Computed values

Formula & Case & Theory & Remark & Result \\
\hline
H interstitial in 1:1:1 (In:Ga:Mg) amorphous In-Ga-Mg oxide & S5 (154-atom structural model) & HISS & a learned potential made the glass; the activation energy is too high, to judge by measurements on In-Ga-Zn oxides & long-range migration barrier from the deepest site (charge +1) 2.05 eV \\
Sn_Ni at the NiAl(110)/α-quartz SiO$_{2}$(0001) coincidence interface with O-terminated SiO$_{2}$ & area per solute 1.74 nm², supercell with 15:8 surface cells, rotation angle 30°, in-plane strains in SiO$_{2}$ of 2.9% and 0.8% & RPBE & not checked against measurements; an idealized interface, with no sites tried inside the SiO2; the partner has distorted & segregation energy from a substitutional site in bulk NiAl (negative if bound) (most stable site) -3.96 eV \\